Calculations on Fe3NiB4 (Imm2) (-2% uniaxial strain along [001]) with MACE-MPA-0 (machine-learned potential) yield an E_strained − E_unstrained of 3.489 meV atom⁻¹ and a uniaxial normal stress (compression negative) of -7.118 GPa.

With PBE+D3(BJ), we obtain for ReSSe (P3m1) (on the lattice of WSSe) an avg. NN distance rNN of 2.450 Å and a mean distance d_avg of the 6 nearest atoms from the Re site of 2.470 Å.

Calculations on Al₂GaInO₆ (R3) (uniaxial strain ∥ [0001]: +1.6%, transverse dimensions constant) with DFT-PBE yield an avg. NN distance rNN of 1.937 Å, a d_min(Ga–first shell) of 1.956 Å and a longest Ga bond length in the first coordination shell of 2.205 Å.

With DFT (LDA), we obtain for Fe3CoNi8 (P2/m) (+1.5% biaxial strain in the (010) plane) a cell volume per atom of 10.3 A^3/atom.